DFT results

Sn<sub>2</sub>Pb<sub>3</sub>O<sub>7</sub> (Cmcm) by mBJ → electron effective mass 1.02 m_e
Zn<sub>2</sub>MgO<sub>3</sub> (C2/m), under uniaxial strain of -0.8% in the [100] direction by LDA → electron effective mass 0.25 m_e
GePS<sub>3</sub> (Pc) by vdW-DF2 → electron effective mass 0.73 m_e
GeSi<sub>11</sub> (Pmm2), under uniaxial strain of +1% in the [010] direction by GFN1-xTB (tight binding) (remark: doubtful) → electron effective mass 0.36 m_e
TaSbO5 (I4mm) by LAK → electron effective mass 0.88 m_e
CuC<sub>5</sub>N<sub>3</sub>H<sub>4</sub>S (P2<sub>1</sub>), P = 6 GPa by PBE+D3(BJ) (remark: doubtful) → electron effective mass 2.37 m_e
Ti<sub>2</sub>SrBaO<sub>6</sub> (Amm2), P = 4 GPa by r2SCAN → electron effective mass 0.65 m_e
beta-tridymite SiO<sub>2</sub> (P6<sub>3</sub>/mmc), biaxially strained by +2.4% in the (0001) plane, cell otherwise fixed by PBEsol → electron effective mass 0.56 m_e [lab value: SiO2 (amorphous): electron mass 0.5 m_e (film, tunnelling effective mass, thermally grown thin oxide, Fowler-Nordheim tunnelling)]
VTiHf<sub>2</sub>O<sub>8</sub> (Cm), under uniaxial strain of -2.25% in the [001] direction by r2SCAN (remark: doubtful) → electron effective mass 4.02 m_e
β-PbF<sub>2</sub> by vdW-DF → electron effective mass 0.64 m_e
SnSi<sub>9</sub> (I-4m2) by GFN1-xTB (tight binding) → electron effective mass 0.45 m_e
Al<sub>2</sub>ScBiO<sub>6</sub> (I-42m), P = 4 GPa by PBEsol → electron effective mass 0.30 m_e
demicheleite-(Br) (BiSBr) (Pnma), -1% (010) biaxial strain by PBE+D3(BJ) → electron effective mass 0.38 m_e
ZrLa<sub>2</sub>N<sub>2</sub>S<sub>2</sub> (P-6m2) by PBE → electron effective mass 0.30 m_e
NiSnI6 (R3) by mBJ → electron effective mass 1.31 m_e
Ti<sub>2</sub>HfBa<sub>3</sub>O<sub>9</sub> (Pmm2), +1.2% (100) biaxial strain by PBE → electron effective mass 0.84 m_e
Ga<sub>2</sub>Sc<sub>3</sub>N<sub>5</sub> (R-3m), using the Sc<sub>3</sub>In<sub>2</sub>N<sub>5</sub> cell parameters by SCAN → electron effective mass 0.52 m_e
MoWO<sub>6</sub> (P4cc) by revPBE → electron effective mass 0.24 m_e
GeSi<sub>5</sub>N<sub>8</sub> (Pm), +2% uniaxial deformation along [010], cell otherwise fixed by PBEsol → electron effective mass 0.48 m_e
NbBr<sub>5</sub> (I4/m) by PBE+rVV10L → electron effective mass 0.96 m_e
ferroelectric NaNO<sub>2</sub>, under uniaxial strain of +1.6% in the [010] direction by PBEsol → electron effective mass 2.91 m_e
In<sub>3</sub>BiO<sub>6</sub> (R3), -1% (0001) biaxial strain by PBEsol → electron effective mass 0.77 m_e
Al2AsSb (Pmn21) by PBEsol → electron effective mass 0.35 m_e
WSnO<sub>5</sub> (I4mm) by r2SCAN → electron effective mass 1.34 m_e